Computed values

At the harmonic transition-state theory on r²SCAN+rVV10//rev-vdW-DF2 level, the reaction Ir(EtCp)(chd)* → Ir(chd)* + (EtCp)* on Ir(211) (chd: 1,3-cyclohexadiene) (remark: the same calculation in rev-vdW-DF2 missed its lab check on barriers; an adsorbate's ring lies on the surface, and has nearly left its metal) shows a log10 of the forward rate constant in s⁻¹ (200 °C) of 11.9, a log10 of the forward rate constant in s⁻¹ (300 °C) of 12.1 and a log10 of the forward rate constant in s⁻¹ (400 °C) of 12.3. At the harmonic transition-state theory on r²SCAN+rVV10//rev-vdW-DF2 level, the dissociation of RhCl(CO)* into RhCl* and CO* on the Rh(211) surface precovered with CO at 5.6 nm⁻² (A = 1.07 nm²) (remark: the same calculation in rev-vdW-DF2 missed its lab check on clean surfaces' barriers; an adsorbed state may be short-lived; the saddle has no imaginary mode on a rigid slab; the saddle is mainly another motion than the bond's breaking; the slab's lower magnetic state isn't used) shows a log10 of the forward rate constant in s⁻¹ (200 °C) of 11.0, a log10 of the forward rate constant in s⁻¹ (300 °C) of 11.2 and a log10 of the forward rate constant in s⁻¹ (400 °C) of 11.3.